At the r2SCAN level, a vacancy of Al next to interstitial H in rhombohedral LaAlO3 (R-3c) (remark: a level of v_Al–H_i may be missing) shows a metastable double acceptor level (1-/2-) above Ev of 0.25 eV.

At the r2SCAN+U level, BaYCr2O8 (#5) shows a formation energy relative to the convex hull of 86 meV atom⁻¹ and a ρ_calc of 3.69 g/cm3.

According to r2SCAN with HSE06 band edges, Tm on La's site in LaTmO3 (Pnma) (in the growth that favours it most) (remark: further charges may be stable) has a formation energy at the VBM for charge state +1 of 0.05 eV.

At the r2SCAN+rVV10 shifted to the HSE06 gap level, C14H26N4 (#2) shows an Abbe's number of 11.

At the r2SCAN+rVV10 level, Cs3Pm2BiSe6 (#12) (remark: 4f levels left out) shows a theoretical Eg (with SOC) of 2.24 eV and a theoretical direct gap Eg,dir with spin-orbit coupling included of 2.28 eV.

At the r2SCAN level, the 193Ir Mössbauer spectrum of Y2IrGa (P4/mmm) shows a quadrupole splitting ΔEQ of Ir of 0.91 mm/s, an iridium electric field gradient (Vzz) of 5.89 ×10²¹ V/m² and a (Vxx − Vyy)/Vzz at the Ir site of 0.00.

At the r2SCAN level, LaMnGe3 (I4mm) shows a Curie-Weiss temperature θCW of 204 K.

At the HSE06 with spin–orbit coupling level, AlSnSe (R-3m) shows an undoped a-axis Seebeck coefficient at 300 K of -8 μV/K, an undoped a-axis Seebeck coefficient at 600 K of -15 μV/K and an undoped c-axis Seebeck coefficient at 300 K of -46 μV/K.